Formula; Space group; Case; Method; Remark; Result
K2SrTa2O7; I4/mmm; -; HSE06; -; formation energy from the elements -2.83 eV per atom
TlPd₂Se₃; P3̄m1; temperature: 300; Boltzmann equation in PBEsol; relaxed again to a c axis 8% shorter than its try's; "average fractional linewidth Γ/ω at room temperature from the phonon BTE with PBEsol force constants 1.77 %; interband tunnelling share of κ_lat at room temperature (Boltzmann equation, PBEsol functional) 6.33 %"